Within DD-RSH-CAM, Gd on Zr's site in HfZrO4 (Cmmm) (remark: a lower state may be missing; this method missed its lab check; 4f levels left out) is found to have a (1−/0) defect level above the top of the valence band of 1.30 eV and a (1−/0) defect level below the bottom of the conduction band of 5.15 eV. N_O in a-In2O3 (at an O site originally bonded to In at 2.09 Å, In at 2.14 Å, In at 2.17 Å) was studied in r2SCAN (remark: a learned potential made the glass; not checked against measurements, and a related check on crystals missed; one site in one model), where its (1−/1+) defect level above the top of the valence band equals 1.34 eV. Within HSE06 (relaxed in HSE06), oxygen interstitial (O_i) in a-InGaZnO4 quenched at a rate of 3 K/ps (at a site where it rests at charge 0 as a peroxide ion, with O bonded to Zn at 1.97 Å, Ga at 2.11 Å, In at 2.29 Å, and O bonded to Zn at 2.08 Å, Zn at 2.14 Å) (remark: a learned potential made the glass; not checked against measurements, and a related check on crystals missed; one site in one model) is found to have a (2−/1−) defect level below the bottom of the conduction band of 1.27 eV and a (2−/1−) defect level above the top of the valence band of 1.39 eV. Fe at an interstitial site (Fe(i)) in 4H-carborundum (4H polytype, charge -1, spin 1/2, about C1 symmetry, nucleus: Si with 4 C at 1.78 to 1.90 Å, 3.8 Å from the atom with the most spin) was studied in HSE06 (remark: the isotropic part lacks core polarization), where its eigenvalue of A(²⁹Si) closest to zero equals -23.5 MHz, its middle principal silicon-29 HFC value by magnitude equals -24.0 MHz and its ²⁹Si HF tensor principal value Aii (largest in magnitude) equals -28.5 MHz. The (111) coherent twin boundary in aluminium antimonide (F-43m) (a rotation twin, with 2×10²⁰ free holes per cm³) was studied in LDA on r²SCAN geometries (remark: not checked against measurements), where its fault energy per unit area equals 9.2 mJ/m². a +2 charged peroxide defect (self-trapped holes) in amorphous indium gallium zinc oxide (In:Ga:Zn = 1:4:1) (on atoms within a few Å of an O site at the top of the valence band, originally bonded to Ga at 1.84 Å, Zn at 2.04 Å, Ga at 2.18 Å, In at 2.27 Å) was studied in HSE06 (relaxed in HSE06) (remark: a learned potential made the glass; not checked against measurements, and a related check on crystals missed; one site in one model; includes a lasting rearrangement of the glass), where its effective correlation energy U_eff equals -0.27 eV. Within r²SCAN+rVV10, the reaction Si* + F* + CH3OH(g) → Si(OCH3)* + HF(g) at a top Si atom (originally bonded to 3 O and 1 F) on α-cristobalite SiO2(101) with 4.9 F per nm² (1.63 nm² cell) (remark: not checked against measurements) is found to have an energy of reaction for ligand uptake of 0.28 eV. Within r²SCAN+rVV10, cation-anion co-doped ZrO2 (Y on 3.12% of metal sites, F on 1.56% of anion sites) in the antipolar orthorhombic Pbca phase (stress-free, one quasi-random Zr31YO63F cell) is found to have an effective CN of Y of 7.0, an average length of bonds to Y of 2.251 Å, an effective CN of Zr of 6.8, an average length of bonds to Zr of 2.150 Å, an effective CN of O of 3.4 and an average length of bonds to O of 2.149 Å.